First-principles data

| Compound | Symmetry | Case | Theory | Substitution energy E$_{sub}$ [eV] |
|---|---|---|---|---|
| Ta4AuC2As | P-6m2 | Si substituting for As, 1 in 4 | r2SCAN meta-GGA | 0.45 |
| HfInTi$_{2}$ | P4/mmm | zinc substituting for indium (Zn$_{In}$), on 1 of 8 sublattice sites | HSE06 hybrid DFT | 0.40 |
| Au$_{7}$CuIn$_{2}$Sb$_{2}$ | Fmmm | zinc substituting for gold (Zn$_{Au}$) (6-fold site), on 1 of 14 sublattice sites | PET-MAD-S 1.6 (machine-learned potential) | 0.38 |
| AgBa$_{2}$NRh | P4/mmm | phosphorus substituting for nitrogen (P$_{N}$), on 1 of 6 sublattice sites | HSE06 hybrid DFT | -0.68 |
| HO$_{2}$RbS | C2/m | nitrogen substituting for oxygen (N$_{O}$) (site 2 of 3), on 1 of 16 sublattice sites | HSE06 hybrid DFT | 5.01 |
| Nb6RuIn | Pm-3 | Au substituting for Ru, 1 in 4 | r²SCAN+SOC | 0.35 |
| GaGeMn | P4/nmm | indium substituting for germanium (In$_{Ge}$), on 1 of 8 sublattice sites | MACE-MPA-0 (machine-learned potential) | 0.91 |
| NbPd$_{5}$Zn | P4/mmm | aluminum substituting for zinc (Al$_{Zn}$), on 1 of 4 sublattice sites | r2SCAN meta-GGA | -1.20 |